First-principles data

## Mo2SiSe2S4 [P21/c]
r2SCAN+rVV10 results
energy of formation: -0.8 eV/atom

## AlW3O8 [P-1]
r2SCAN+U results
energy of formation: -2.3 eV/atom

## CdPo (cadmium polonide) [F-43m]
r2SCAN+rVV10 results
energy of formation: -0.3 eV/atom

## Li2MgSe2 [P3m1]
r2SCAN+rVV10 results
energy of formation: -1.4 eV/atom

## Sc4Ga4Ti7GeNb4Sb4O48 [Cm]
r2SCAN results
energy of formation: -2.7 eV/atom

## Sc2O3 [C2/m]
r2SCAN results
energy of formation: -3.8 eV/atom
expt.: Sc2O3 (cubic, Ia-3): formation enthalpy = -1908.3 kJ/mol (298 K)

## Ca2Ru2O7 [Fd-3m]
r2SCAN results
energy of formation: -2.0 eV/atom

## BaSe2 (barium diselenide) [I4/mcm]
r2SCAN+rVV10 results
energy of formation: -1.6 eV/atom

## LiCu3Re6Te3Se6S2 [R-3c]
r2SCAN results
energy of formation: -0.4 eV/atom

## GdAsO [Imm2]
r2SCAN results
energy of formation: -2.5 eV/atom

## NaSiAsS [Amm2]
r2SCAN+rVV10 results
energy of formation: -0.5 eV/atom

## Re3Ru2OsB9 [P6_3mc]
r2SCAN results
energy of formation: -0.4 eV/atom